Computed values

| formula | space group | case | method | remark | formation energy [eV per atom] | measured |
|---|---|---|---|---|---|---|
| ZrTi2N3 | C2/m | C2/m order | DFT (r2SCAN) | - | -1.93 | - |
| monoclinic SnGeC3 | Cm | - | vdW-DF-cx | doubtful: it includes the strain energy of another functional's geometry | 1.05 | - |
| orthorhombic PbSrPI | Pmm2 | - | DFT-PBE | - | -0.70 | - |
| orthorhombic ordered PbTe0.25Se0.25S0.5 | Fmm2 | - | DFT-PBEsol | - | -0.31 | - |
| cubic NbLaBa2O6 | Fm-3m | - | MACE-MPA-0 (machine-learned potential) | - | -3.11 | - |
| hexagonal NbC | P6_3mc | - | DFT-PBEsol | - | -0.05 | NbC (cubic, Fm-3m): formation enthalpy = -33.6 kcal/mol |
| trigonal Ga2Cu9Au | P3m1 | - | AM05 | doubtful: it includes the strain energy of another functional's geometry | 0.07 | - |
| orthorhombic AlSb | Immm | - | MACE-MPA-0 (machine-learned potential) | - | 0.07 | AlSb (sphalerite, F-43m): formation enthalpy = -12.44 kcal/mol (298 K, extrapolated from 800 K with constant ΔCp, solid-electrolyte emf) |